First-principles data

amorphous oxide with a metal composition of In:Ga:Zn = 5:1:3, O atom (neighbours Zn at 1.97 Å (which has 4 O), In at 2.18 Å (5 O), In at 2.20 Å (6 O), In at 2.25 Å (6 O)), quenched structure 5, no defects by r2SCAN (remark: not checked against measurements; a learned potential made the glass) => O 1s binding energy shift in the initial-state approximation, relative to the O mean in the pristine film -0.08 eV